With DFT-r2SCAN, we obtain for Sc5As4P (I4/m) a C16 of 17.0 GPa. Calculations on orthorhombic Sr₂MnMoN₄ (Pmmn) with DFT-r2SCAN (remark: elastically unstable) yield a C44 of -18.1 GPa, a C55 of 38.2 GPa and a C66 of 58.3 GPa. Calculations on monoclinic Y₂CuFeO₆ (P2₁/c) with r2SCAN+U yield a C44 of 113 GPa, a C55 of 84.3 GPa, a C66 of 89.7 GPa, a C15 of -1.4 GPa, a C25 of -2.0 GPa and a C35 of 4.1 GPa. Calculations on monoclinic Ti₂Te₃S (Pm) with r2SCAN+rVV10 yield a C46 of 4.9 GPa. With DFT-r2SCAN, we obtain for orthorhombic CuPdSbSe₃ (P2₁2₁2₁) a C11 of 42.3 GPa, a C12 of 31.4 GPa, a C13 of 30.5 GPa, a C22 of 80.6 GPa, a C23 of 32.8 GPa and a C33 of 72.3 GPa. Calculations on trigonal C₆H₁₈Cl₂N₁₈NiO₄ (P3) with r2SCAN+rVV10 yield a C11 of 28.9 GPa, a C12 of 20.7 GPa, a C13 of 19.6 GPa, a C33 of 43.2 GPa, a C44 of 12.5 GPa and a C14 of -1.4 GPa. Calculations on orthorhombic AuSn₃As₂ (Immm) with DFT-r2SCAN yield a C11 of 104 GPa, a C12 of 30.5 GPa, a C13 of 68.3 GPa, a C22 of 150 GPa, a C23 of 36.8 GPa and a C33 of 117 GPa. With DFT-r2SCAN, we obtain for triclinic Ga₈Al (P-1) a C44 of 15.0 GPa, a C55 of 16.2 GPa, a C66 of 16.4 GPa, a C14 of 3.3 GPa, a C15 of -5.6 GPa and a C16 of -7.0 GPa. Calculations on monoclinic AgSn₂As₃ (Cc) with r2SCAN+rVV10 yield a C46 of -6.9 GPa. With r2SCAN+rVV10, we obtain for monoclinic TaNi₂TeSe₂ (P2₁/m) a C46 of 18.6 GPa. With DFT-r2SCAN, we obtain for cubic Cs₂LiCo(CN)₆ (Fm-3m) a C11 of 51.5 GPa, a C12 of 17.0 GPa and a C44 of 4.9 GPa. With r2SCAN+U, we obtain for monoclinic VAs₃O₉ (Cc) a C11 of 95.2 GPa, a C12 of 45.3 GPa, a C13 of 20.4 GPa, a C22 of 111 GPa, a C23 of 32.4 GPa and a C33 of 70.2 GPa. With DFT-r2SCAN, we obtain for cubic InSnF₆ (Fm-3m) a C11 of 220 GPa, a C12 of 20.5 GPa and a C44 of 11.6 GPa. With DFT-r2SCAN, we obtain for tetragonal Hf₂Pt₃Zn (P4mm) a C11 of 235 GPa, a C12 of 171 GPa, a C13 of 128 GPa, a C33 of 335 GPa, a C44 of 63.0 GPa and a C66 of 123 GPa. Calculations on Sc7Ni2Te2 (Imm2) with DFT-r2SCAN yield a C11 of 128 GPa, a C12 of 55.7 GPa, a C13 of 55.4 GPa, a C22 of 134 GPa, a C23 of 53.8 GPa and a C33 of 108 GPa. Calculations on HfP2 (Pnma) with DFT-r2SCAN yield a C11 of 241 GPa, a C12 of 75.2 GPa, a C13 of 74.3 GPa, a C22 of 247 GPa, a C23 of 72.8 GPa and a C33 of 302 GPa. With DFT-r2SCAN, we obtain for triclinic PtGe₂ (P-1) a C11 of 173 GPa, a C12 of 97.5 GPa, a C13 of 79.1 GPa, a C22 of 196 GPa, a C23 of 68.9 GPa and a C33 of 182 GPa. Calculations on orthorhombic Sc₂TaRu₃ (Cmmm) with DFT-r2SCAN yield a C11 of 325 GPa, a C12 of 157 GPa, a C13 of 98.9 GPa, a C22 of 323 GPa, a C23 of 101 GPa and a C33 of 348 GPa. With DFT-r2SCAN, we obtain for β-Zn2V2O7 (C2/m) (remark: elastically unstable) a C11 of 108 GPa, a C12 of 93.3 GPa, a C13 of 98.9 GPa, a C22 of 174 GPa, a C23 of 114 GPa and a C33 of 212 GPa. With DFT-r2SCAN, we obtain for monoclinic RhPtZn₄ (C2/m) a C46 of -2.9 GPa. Calculations on CuInTiS3 (P21/m) with DFT-r2SCAN yield a C11 of 45.2 GPa, a C12 of 20.4 GPa, a C13 of 28.4 GPa, a C22 of 109 GPa, a C23 of 23.6 GPa and a C33 of 74.2 GPa. Calculations on Na2Sb4O7 (C2/c) with DFT-r2SCAN yield a C11 of 36.4 GPa, a C12 of 9.9 GPa, a C13 of 8.4 GPa, a C22 of 41.4 GPa, a C23 of 27.8 GPa and a C33 of 66.4 GPa. Calculations on rhombohedral K₃AgS₂ (R-3c) with r2SCAN+rVV10 yield a C11 of 30.8 GPa, a C12 of 16.7 GPa, a C13 of 16.4 GPa, a C33 of 51.6 GPa, a C44 of 10.1 GPa and a C14 of 1.1 GPa. With DFT-r2SCAN, we obtain for Fe2Al (Cmcm) a C11 of 158 GPa, a C12 of 149 GPa, a C13 of 135 GPa, a C22 of 248 GPa, a C23 of 52.9 GPa and a C33 of 231 GPa. Calculations on tetragonal LaScZn₂ (P4/mmm) with DFT-r2SCAN yield a C11 of 76.3 GPa, a C12 of 56.8 GPa, a C13 of 48.3 GPa, a C33 of 104 GPa, a C44 of 36.0 GPa and a C66 of 57.1 GPa. With DFT-r2SCAN, we obtain for YZrN2 (P4/mmm) a C11 of 407 GPa, a C12 of 133 GPa, a C13 of 98.1 GPa, a C33 of 454 GPa, a C44 of 148 GPa and a C66 of 171 GPa. With DFT-r2SCAN, we obtain for Li2Ca3N6 (Pmma) a C44 of 50.1 GPa, a C55 of 32.0 GPa and a C66 of 29.4 GPa. Calculations on monoclinic Y₆SbSe₅ (C2/m) with r2SCAN+rVV10 yield a C44 of 66.6 GPa, a C55 of 67.0 GPa, a C66 of 43.2 GPa, a C15 of -32.4 GPa, a C25 of 32.6 GPa and a C35 of 0.1 GPa. Calculations on Zn4V2O9 (P21) with DFT-r2SCAN yield a C11 of 156 GPa, a C12 of 82.4 GPa, a C13 of 92.6 GPa, a C22 of 155 GPa, a C23 of 87.6 GPa and a C33 of 180 GPa. With DFT-r2SCAN, we obtain for RbCr5S8 (C2/m) a C44 of 41.3 GPa, a C55 of 31.5 GPa, a C66 of 42.8 GPa, a C15 of 2.4 GPa, a C25 of 6.5 GPa and a C35 of 15.7 GPa. Calculations on monoclinic Sc₂Ti₄Al₃N₃ (C2/c) with DFT-r2SCAN yield a C46 of 1.1 GPa. With DFT-r2SCAN, we obtain for monoclinic Ba₄Pt₂Ga₃ (C2/m) a C11 of 45.2 GPa, a C12 of 30.8 GPa, a C13 of 20.8 GPa, a C22 of 65.4 GPa, a C23 of 22.6 GPa and a C33 of 50.8 GPa.